Simulation summary

crystal	space group	system	method	result
PdAuAg6	P4/mmm	-3% uniaxial strain along [001], other dimensions held	MS2	density of states within about 0.2 eV of the Fermi level 0.233 states/eV per atom
FeMnNi5Pd	P4/mmm, No. 123	(100) plane strained biaxially by +1.6%	DFT-PBE	density of states within about 0.2 eV of the Fermi level 0.671 states/eV per atom; spin polarisation near the Fermi level -40.40 %; largest spin moment on one atom 3.471 μB